Calculated properties

transition-state theory on r²SCAN+rVV10 gives the reaction Ru(tmm)(CO)3 → Ru(tmm)(CO)2* + CO (Ru(tmm)(CO)3 = tricarbonyl(trimethylenemethane)ruthenium) at a full inhibitor layer of (dimethylamino)trimethylsilane (bound by SiMe3(NMe2) → SiC3H9* + C2H6N*; 0.7 per nm²) on a-SiO2 in the dried state (surface concentration of free OH: 1.4/nm²) with Si sites that are strained and exposed (10 Pa gas pressure, 1.45 nm² cell) (remark: not checked against measurements; one patch of a glass that a learned potential made; the slab has a lower form; with estimated vibrations) a log10 of the pre-exponential factor for the reaction from the adsorbed state in s⁻¹ at 250 °C of 12.6 and a log10 k_fwd (k_fwd in s⁻¹, adsorbed reactant) at 250 °C of -2.6.